compound & case & theory & remark & lower limit of log10 of the uptake rate on TiN(100) over that on SiO2 (150 °C) & lower limit of log10 of the uptake rate on TiN(100) over that on SiO2 (250 °C) & upper limit of log10 of the uptake rate on TiN(100) over that on SiO2 (150 °C) & upper limit of log10 of the uptake rate on TiN(100) over that on SiO2 (250 °C) \\
\hline
bare TiN(100) versus amorphous SiO$_{2}$ with 4.1 OH per nm² & initial uptake of tricarbonyl(trimethylenemethane)ruthenium after the inhibitor (tert-butyl)(dimethylamino)dimethylsilane (100 Pa; a layer with a one-molecule gap in each cell wherever it stays), precursor pressure of 10 Pa & transition-state theory on rev-vdW-DF2//r2SCAN+rVV10 (no better than guessing on published processes) & this method missed its lab check on sticking probabilities; first steps on ideal surfaces, not a film's selectivity; one patch of a glass that a learned potential made; the limits are for a further step that takes 1 s or no time; the reference surface relaxed to a lower form; the slab has a lower form; this approach missed its lab check on selectivity; uptake on SiO2 is rough & 7.8 & 4.0 & 15.6 & 14.9 \\